First-principles data

r²SCAN run on Nd₂Mn₃Cu₉As₇ [P6̄] finished: interband contribution to ε_2 at 0.5 eV = 15, interband contribution to ε_2 at 0.75 eV = 13, interband contribution to ε_2 at 1 eV = 15, interband contribution to ε_2 at 1.25 eV = 21, interband contribution to ε_2 at 1.5 eV = 26, interband contribution to ε_2 at 2 eV = 24